Simulation summary

| Compound | Symmetry | Functional | Result |
|---|---|---|---|
| Sn2Ni4Y3Si2 | #71 | r²SCAN | 44 component of the elastic stiffness tensor in Voigt notation 38.7 GPa; 55 component of the elastic stiffness tensor in Voigt notation 73.2 GPa; 66 component of the elastic stiffness tensor in Voigt notation 65.3 GPa |
| Cd(BF4)2 | C2/c | HSE06 | calculated bandgap energy 8.24 eV |